DFT results

r2SCAN+rVV10 predicts that an isolated slab with 5 metal-atom layers built from bulk P21/c Hf0.5Zr0.5O2 in the (-111) orientation (Hf and Zr in alternate planes, at -3% biaxial strain, bare) (remark: not checked against measurements) has a γ_surf (mean of both faces, relative to the equally strained crystal) of 1.33 J/m², a formation energy from unstrained monoclinic (P21/c) bulk of 433.6 meV per cation, an energy of the bulk counterpart under the same strain above the strain-free bulk P21/c phase of 91.1 meV per cation and a magnitude of the vacuum-level step across the film of 0.08 eV.

r2SCAN on r2SCAN+rVV10 geometries gives a free-standing (001) film of 5 cation layers cut from non-polar orthorhombic (Pbcn) ZrO2 (indexed on a 5.0 × 5.6 × 5.2 Å cell, bare) (remark: not checked against measurements; the Pbcn crystal isn't quite a minimum) a γ_surf (mean of both faces) of 1.71 J/m², a ΔE vs. bulk monoclinic (P21/c) of 726.9 meV per cation and a magnitude of the vacuum-level step across the film of 1.16 eV.